DFT results

Task: estimate the r2SCAN+rVV10 result for rhombohedral YOF(01-12) on hexagonal WN(0001) (remark: this method missed its lab check).
Answer: out-of-plane high-frequency dielectric constant of the film 3.31